Computed values

Pt2GeSi (Pm), Sb_Ge (site 4 of 4), substituted fraction x = 1/8 by LDA → density of states N(E) averaged over approximately E_F ± 0.4 eV 0.305 states/eV per atom
VCoB2 (I-4m2), (100)-oriented surface, 4.4 Å thick film by r²SCAN → work function 4.6 eV
TiV2MoO10 (P4), Cl_O (next to 1 Ti), substituted fraction x = 1/20 by HSEsol (remark: doubtful: the moment doesn't fit the electron count, so bands are partly filled on this k-mesh) → calculated largest eigenvalue gap in the neighborhood of the Fermi level 1.896 eV, calculated energy separation between the highest filled and lowest empty states 0.000 eV, total spin magnetic moment of the cell 0.500 μB, largest local spin magnetic moment μ_spin 0.134 μB
Zn2NCl (P3m1) by PBE+D3(BJ) (remark: doubtful) → elastic stiffness coefficient c44 4.54 GPa, VRH Poisson's ratio 0.353
Si5C (I-4m2), (100)-oriented surface, 7.1 Å thick hydrogen-passivated film by MACE-MPA-0 (machine-learned potential) → surface formation energy with respect to the bulk and H2 molecules -0.325 J m-2
Al2PAs (R3m), (11-20)-oriented surface, 9.9 Å thick film by GGA-PBE → surface energy per unit area 0.8 J m-2
VO2, (100) film, about 9 Å thick, with S for the outermost O by PBE+U → density of states N(E) averaged over approximately E_F ± 0.2 eV 0.208 states/eV per atom, spin polarization near the Fermi level 53.95 %, largest local spin magnetic moment μ_spin 1.473 μB
Ti3W2Si3 (P63/mcm) by GGA-PBE → formation energy from the elements -0.6 eV/atom